AgScW2O8 (space group C2/c), at 300 K | DFT (r2SCAN) | percentage ratio of third-order to harmonic forces under classical thermal sampling: 14 | four-phonon share of heat-carrying phonon scattering in per cent: 9 | percentage contribution of tunneling to thermal conductivity: 12
Ba₂CoF₆ (space group Cmce), calculated at 300 K | r2SCAN+U | percentage ratio of third-order to harmonic forces under classical thermal sampling: 26 | four-phonon share of heat-carrying phonon scattering in per cent: 6 | percentage contribution of tunneling to thermal conductivity: 14
ZrFeIrAl (space group F4̄3m), calculated at 600 K | DFT (r2SCAN) | percentage ratio of third-order to harmonic forces under classical thermal sampling: 14 | four-phonon share of heat-carrying phonon scattering in per cent: 5 | percentage contribution of tunneling to thermal conductivity: 2
CaPtO₃ (space group Cmcm), calculated at 600 K | DFT (r2SCAN) | percentage ratio of third-order to harmonic forces under classical thermal sampling: 19 | four-phonon share of heat-carrying phonon scattering in per cent: 10 | percentage contribution of tunneling to thermal conductivity: 3
Ag₃GeSe₂S₂ (space group C2), calculated at 300 K | DFT (r2SCAN) | percentage ratio of third-order to harmonic forces under classical thermal sampling: 26 | four-phonon share of heat-carrying phonon scattering in per cent: 28 | percentage contribution of tunneling to thermal conductivity: 15
CsCrP₂O₇ (space group P2₁/c), calculated at 300 K | r2SCAN+U | percentage ratio of third-order to harmonic forces under classical thermal sampling: 13 | four-phonon share of heat-carrying phonon scattering in per cent: 13 | percentage contribution of tunneling to thermal conductivity: 23
AgAlCr₄Se₈ (space group F4̄3m), calculated at 600 K | DFT (r2SCAN) | percentage ratio of third-order to harmonic forces under classical thermal sampling: 24 | four-phonon share of heat-carrying phonon scattering in per cent: 13 | percentage contribution of tunneling to thermal conductivity: 8
YBiNi₂O₆ (space group R3), calculated at 600 K | r2SCAN+U | percentage ratio of third-order to harmonic forces under classical thermal sampling: 22 | four-phonon share of heat-carrying phonon scattering in per cent: 6 | percentage contribution of tunneling to thermal conductivity: 10
Ni₂P₅O₁₅ (space group P2/c), calculated at 300 K | r2SCAN+U | percentage ratio of third-order to harmonic forces under classical thermal sampling: 15 | four-phonon share of heat-carrying phonon scattering in per cent: 25 | percentage contribution of tunneling to thermal conductivity: 28
Li₂BeF₄ (space group R3̄), calculated at 300 K | DFT (r2SCAN) | percentage ratio of third-order to harmonic forces under classical thermal sampling: 21 | four-phonon share of heat-carrying phonon scattering in per cent: 20 | percentage contribution of tunneling to thermal conductivity: 19
CrNbSe₄S (space group P2₁/m), calculated at 300 K | r2SCAN+rVV10 | percentage ratio of third-order to harmonic forces under classical thermal sampling: 17 | four-phonon share of heat-carrying phonon scattering in per cent: 4 | percentage contribution of tunneling to thermal conductivity: 2
BaMgSi (space group Pnma), calculated at 300 K | DFT (r2SCAN) | percentage ratio of third-order to harmonic forces under classical thermal sampling: 18 | four-phonon share of heat-carrying phonon scattering in per cent: 8 | percentage contribution of tunneling to thermal conductivity: 5
HgBeTe₂ (space group I4̄2d), calculated at 300 K | r2SCAN+rVV10 | percentage ratio of third-order to harmonic forces under classical thermal sampling: 22 | four-phonon share of heat-carrying phonon scattering in per cent: 25 | percentage contribution of tunneling to thermal conductivity: 5
AlGeS (space group R-3m), at 300 K | r2SCAN+rVV10 | percentage ratio of third-order to harmonic forces under classical thermal sampling: 16 | four-phonon share of heat-carrying phonon scattering in per cent: 7 | percentage contribution of tunneling to thermal conductivity: 0.00
CuMg₁₄AlO₁₆ (space group Pmmm), calculated at 600 K | DFT (r2SCAN) | percentage ratio of third-order to harmonic forces under classical thermal sampling: 19 | four-phonon share of heat-carrying phonon scattering in per cent: 17
Y₅Ge₄ (space group Cmce), calculated at 600 K | DFT (r2SCAN) | percentage ratio of third-order to harmonic forces under classical thermal sampling: 23 | four-phonon share of heat-carrying phonon scattering in per cent: 15 | percentage contribution of tunneling to thermal conductivity: 25
Ga₄B₆O₁₅ (space group R3), calculated at 300 K | DFT (r2SCAN) | percentage ratio of third-order to harmonic forces under classical thermal sampling: 12 | four-phonon share of heat-carrying phonon scattering in per cent: 4 | percentage contribution of tunneling to thermal conductivity: 5
BaRu2O6 (space group P-31m), at 300 K | DFT (r2SCAN) | percentage ratio of third-order to harmonic forces under classical thermal sampling: 16 | four-phonon share of heat-carrying phonon scattering in per cent: 8 | percentage contribution of tunneling to thermal conductivity: 4
ErCrTeO₆ (space group P3̄1c), calculated at 300 K | r2SCAN+U | percentage ratio of third-order to harmonic forces under classical thermal sampling: 13 | four-phonon share of heat-carrying phonon scattering in per cent: 4 | percentage contribution of tunneling to thermal conductivity: 2
In₃AsS₃ (space group Cm), calculated at 300 K | r2SCAN+rVV10 | percentage ratio of third-order to harmonic forces under classical thermal sampling: 19 | four-phonon share of heat-carrying phonon scattering in per cent: 35 | percentage contribution of tunneling to thermal conductivity: 3
VAs₂O₇ (space group P2₁), calculated at 600 K | r2SCAN+U | percentage ratio of third-order to harmonic forces under classical thermal sampling: 21 | four-phonon share of heat-carrying phonon scattering in per cent: 29 | percentage contribution of tunneling to thermal conductivity: 42
MgNbOsAl (space group F4̄3m), calculated at 300 K | DFT (r2SCAN) | percentage ratio of third-order to harmonic forces under classical thermal sampling: 10 | four-phonon share of heat-carrying phonon scattering in per cent: 3 | percentage contribution of tunneling to thermal conductivity: 2
YBiSe3 (space group R3m), at 600 K | r2SCAN+rVV10 | percentage ratio of third-order to harmonic forces under classical thermal sampling: 26 | four-phonon share of heat-carrying phonon scattering in per cent: 12 | percentage contribution of tunneling to thermal conductivity: 7
La(CN₂)Cl (space group P2₁/m), calculated at 600 K | DFT (r2SCAN) | percentage ratio of third-order to harmonic forces under classical thermal sampling: 21 | four-phonon share of heat-carrying phonon scattering in per cent: 13 | percentage contribution of tunneling to thermal conductivity: 17
Sr₂MnHfO₆ (space group C2/m), calculated at 300 K | r2SCAN+U | percentage ratio of third-order to harmonic forces under classical thermal sampling: 13 | four-phonon share of heat-carrying phonon scattering in per cent: 17 | percentage contribution of tunneling to thermal conductivity: 10
LiSrP (space group P63/mmc), at 300 K | DFT (r2SCAN) | percentage ratio of third-order to harmonic forces under classical thermal sampling: 16 | four-phonon share of heat-carrying phonon scattering in per cent: 5 | percentage contribution of tunneling to thermal conductivity: 2
CrTeSe4 (space group C2/m), at 300 K | r2SCAN+rVV10 | percentage ratio of third-order to harmonic forces under classical thermal sampling: 18 | four-phonon share of heat-carrying phonon scattering in per cent: 5 | percentage contribution of tunneling to thermal conductivity: 1
TlErTe₂ (space group R3̄m), calculated at 300 K | r2SCAN+rVV10 | percentage ratio of third-order to harmonic forces under classical thermal sampling: 22 | four-phonon share of heat-carrying phonon scattering in per cent: 18 | percentage contribution of tunneling to thermal conductivity: 6
Ag₂CdGeTe₃Se (space group Cm), calculated at 300 K | r2SCAN+rVV10 | percentage ratio of third-order to harmonic forces under classical thermal sampling: 24 | four-phonon share of heat-carrying phonon scattering in per cent: 28 | percentage contribution of tunneling to thermal conductivity: 19
BaMnB₂O₅ (space group P2₁/c), calculated at 600 K | r2SCAN+U | percentage ratio of third-order to harmonic forces under classical thermal sampling: 20 | four-phonon share of heat-carrying phonon scattering in per cent: 13 | percentage contribution of tunneling to thermal conductivity: 32
KLaGeS₄ (space group P2₁), calculated at 300 K | r2SCAN+rVV10 | percentage ratio of third-order to harmonic forces under classical thermal sampling: 19 | four-phonon share of heat-carrying phonon scattering in per cent: 10 | percentage contribution of tunneling to thermal conductivity: 17
Eu₂GeOsO₈ (space group C2), calculated at 300 K | DFT (r2SCAN) | percentage ratio of third-order to harmonic forces under classical thermal sampling: 16 | four-phonon share of heat-carrying phonon scattering in per cent: 4 | percentage contribution of tunneling to thermal conductivity: 6